r²SCAN run on Mo4CP2(201) slab (Pbam, orthorhombic) finished: electron work function = 4.4 eV
r²SCAN run on MnPt2 (I4/mmm, tetragonal) finished: calculated band gap Eg = 0.0 eV
r2SCAN+rVV10 run on Nb5Se8 (C2/m, monoclinic) finished: largest atom-resolved magnetic moment = 0.88 μ_B, magnetisation μ0M = 0.00 T, Fermi-level spin polarization magnitude = 0.00 %, energy of the lowest non-ferromagnetic order relative to the ferromagnetic state = -75 meV per magnetic atom
PBEsol run on TiTaNb3Te2Se6 (P63/mmc) finished: average volume per atom = 21 Å^3/atom
r2SCAN+rVV10 run on BeSn2N2 (P212121) finished: heat of formation = -0.4 eV per atom
r2SCAN+U run on Mn4O5(OH)3 (Pm, monoclinic) finished: average volume per atom = 9 Å^3/atom
r2SCAN+U run on Ba2Mn2Fe7GaO16 (P2, monoclinic) finished: heat of formation = -2.0 eV per atom
r²SCAN run on In (R-3m) finished: density = 7.19 g/cm3, atomisation energy per atom = 2.40 eV per atom, N(EF) = 0.435 per eV per atom [lab value: In (A6, I4/mmm): density = 7.31 g/cm³ (298 K); In (I4/mmm): cohesive energy = 57 kcal/mol (0 K, sublimation energy)]
r²SCAN run on ScBe2CN (P3m1, trigonal) finished: density = 3.41 g/cm3, energy relative to competing phases = 88 meV/atom, atomisation energy per atom = 5.76 eV per atom
r2SCAN+rVV10 run on Be3SbP4 (P2_1/m, monoclinic) finished: heat of formation = -0.3 eV per atom
r²SCAN run on ZrTa4Mn5(10-14) slab (R-3m, rhombohedral), spin polarization neglected finished: electron work function = 4.1 eV
r²SCAN run on ordered PtHg0.5Cd0.5 (P4/mmm, tetragonal) finished: average volume per atom = 17 Å^3/atom